| Compound | Functional | Remark | n-type barrier height [eV] | p-type barrier height [eV] |
|---|---|---|---|---|
| Pnma Pd3B(010) on I-42d AgAlS2(103) | r2SCAN+rVV10 with HSE06 band edges | this method failed a lab check: a barrier's change between two metals on one substrate | 1.73 | 1.46 |